C8H8BrNO2 (space group P21), +2.25% shear strain between [100] and [010] by DFT (r2SCAN) => average electron effective mass 4.33 m₀
Mo2O2ICl7 (space group P1), at 0.5 GPa by rev-vdW-DF2 => average electron effective mass 1.23 m₀
TiZnCu2S2Se2 (space group P1) by DFT (PBEsol) => average electron effective mass 0.73 m₀
C14H14N4O4 (space group P-1), +3% biaxial strain in the (001) plane by HSE06+D3(BJ) (remark: doubtful) => average electron effective mass 2.58 m₀
Al3InP3Sb (space group Pmm2), +2% uniaxial strain along [001], other dimensions held by rSCAN => average electron effective mass 0.31 m₀
lithium calcium silver chloride LiCa2AgCl6 (space group R3), +1% biaxial strain in the (0001) plane by DFT (PBEsol) => average electron effective mass 0.48 m₀
N (space group P63/mmc) by GLLB-SC (remark: doubtful: the differences between the cells may be largely numerical noise or rounding) => average electron effective mass 2.36 m₀
indium gallium phosphide In4GaP5 (space group I-4) by DFT (LDA) => average electron effective mass 0.05 m₀